{"formula": "a-InGaZnO4 cooled at a rate of 270 × 10¹² K/s", "case": "O atom (bonded to 1 In, 1 Ga and 1 Zn at 1.82 to 2.11 Å), defect-free, quenched sample 8", "xc": "DFT (r2SCAN)", "remark": "such values missed their lab check; a learned potential made the glass; the sign means little, as η is near 1", "nuclear quadrupole coupling constant C_Q of ¹⁷O [MHz]": 2.38, "ηQ": 0.93}